Computed values

amorphous HfO2 with 6.7 OH per 100 Å² of surface, reaction O-H* + HfCl4 → O-HfCl3* + HCl at a full inhibitor layer of hexafluoroacetylacetone (enol) (bound by Hhfac + OH* → C5HO2F6* + H2O; 2.5 per nm²), less one molecule per cell,, A = 1.19 nm², P = 10 Pa; transition-state theory on HSE06-D3(BJ)//r²SCAN+rVV10 (remark: not checked against measurements; one patch of a glass that a learned potential made; the reference layer relaxed to a lower form; with estimated vibrations); log10(r_net / s⁻¹) per site at 150 °C, competing reactions neglected: 1.6; log10(r_net / s⁻¹) per site at 250 °C, competing reactions neglected: 3.8; log10(r_net / s⁻¹) per site at 350 °C, competing reactions neglected: 4.1